Calculated properties

InAl3P4 (space group P-43m), Li on Al's site, an ordered alloy | HSE06 | distance from the Li atom to its nearest neighbour, P (charge +4) 2.52 Å | displacement of the Li atom from the lattice site (charge +4) 2.45 Å | distance from the Li atom to its nearest neighbour, P (charge +2) 2.51 Å | displacement of the Li atom from the lattice site (charge +2) 2.52 Å | distance from the Li atom to its nearest neighbour, P (charge 0) 2.45 Å | displacement of the Li atom from the lattice site (charge 0) 0.01 Å